LAK gives SnSiO4 (Cmmm) a calculated lowest direct band-gap energy E_dir of 3.177 eV. DFT (r2SCAN) gives VZrC2 (#123) (-1.5% biaxial strain in the (001) plane) a mean atomic volume of 10.8 A^3/atom. LDA+U gives Y2AsPO8 (#122) (remark: doubtful) a hole conductivity effective mass (directional harmonic mean) of 3.247 m_e. DFT (r2SCAN) predicts that FePtPd2 (Fm-3m) (at 2 GPa) has an electronic density of states near the Fermi level (within about 0.2 eV) of 0.679 states/eV per atom, a mean Fermi speed of 3.378 10⁵ m/s, a DOS spin polarization near E_F of -36.11 % and a highest spin moment of any atom of 3.488 Bohr magnetons. DFT-PBEsol predicts that InBi2ScO6 (#148) has an elastic stiffness constant C33 of 137.7 GPa, an elastic stiffness constant C44 of 45.60 GPa, a Poisson's ratio (Voigt–Reuss–Hill average) of 0.261, a longitudinal sound velocity v_l (polycrystalline) of 4.697 km s⁻¹, a transverse acoustic velocity v_T in polycrystalline form of 2.671 km s⁻¹ and a Θ_D (elastic) of 364.4 K. MACE-MPA-0 (machine-learned potential) predicts that GaIn2YN4 (#139) has an enthalpy of formation of -0.30 eV per atom. DFT-PBE gives Pd20Mn3P6 (#225) a mean atomic volume of 15.2 A^3/atom. DFT (r2SCAN) predicts that SrAl2GeO6 (P4/mmm) (at 2 GPa) has an electronic density of states near the Fermi level (within about 0.2 eV) of 0.645 states/eV per atom. PBE+D3(BJ) predicts that BiSb3S3Te3 (#160) has a cell parameter a of 4.115 Å, a unit-cell edge length c of 56.93 Å, a ρ_calc of 6.285 g/cm^3, an average nearest-neighbour interatomic distance of 2.851 Å, a min. Bi–1NN distance of 2.746 Å and a maximum distance from Bi to its first-shell neighbors of 2.746 Å. PBE+U predicts that CdFe2B2O7 (R-3c) has an enthalpy of formation of -2.13 eV per atom. DFT-PBEsol predicts that HfSi3O8 (#5) has a mean atomic volume of 18.0 A^3/atom. DFT-PBE gives Hg2AsF (#160) an electronic density of states near the Fermi level (within about 0.2 eV) of 0.237 states/eV per atom. LDA (VWN) gives ordered PbS0.5Se0.5 (#123) (remark: doubtful: it includes the strain energy of another functional's geometry) an energy relative to the Amm2 phase of -37.01 meV/atom. vdW-DF predicts that NbScTe4 (#187) has a mean atomic volume of 32.6 A^3/atom. EAM (force field) gives CuCo (#65) (at 10 GPa) a mean atomic volume of 10.9 A^3/atom. DFT (r2SCAN) gives an atomically thin sheet of SnGeHf2O6 (+1.5% biaxial strain in its plane) a hole conductivity effective mass (directional harmonic mean) of 1.314 m_e and a mean in-plane 2D stress (positive = tensile) of 2.251 N/m.